Simulation summary

SevenNet-l3i5+D3(BJ) (machine-learned potential) gives a (001) slab of F₅KZr (space group Immm, No. 71) (13.7 Å thin film) a γ_surf of 0.26 J/m^2.

GGA-PBEsol predicts that the (010) surface of Sr2ZnPBi (space group P21/m) (8.9 Å film) has a γ_surf of 0.78 J/m^2.

HSE06 hybrid DFT gives the (0001) surface of RuPt2Al4 (space group R-3m) (13.7 Å film) (remark: doubtful: it includes the strain energy of another functional's geometry) a γ_surf of 1.66 J/m^2.

r2SCAN meta-GGA predicts that a (100) slab of BrOPu (space group P4/nmm, No. 129) (10.1 Å thin film) (remark: doubtful: it includes the strain energy of another functional's geometry) has a γ_surf of 0.65 J/m^2.

HSE06 hybrid DFT predicts that the (110) surface of Ca5Pd4Ag (space group P4/mmm) (7.4 Å film) (remark: doubtful: it includes the strain energy of another functional's geometry) has a γ_surf of 0.71 J/m^2.

PET-OMat-S (machine-learned potential) gives a (101̄0) slab of GaMg₂ (space group P6̄2m, No. 189) (18.7 Å thin film) a γ_surf of 0.58 J/m^2.

SevenNet-0 (machine-learned potential) gives a (100) slab of Ba₂FO₃Y (space group P4/nmm, No. 129) (8.7 Å thin film) a γ_surf of 0.56 J/m^2.

PET-MAD-S 1.6 (machine-learned potential) predicts that a (100) slab of AuIn₈ (space group I4/mmm, No. 139) (9.8 Å thin film) has a γ_surf of 0.37 J/m^2.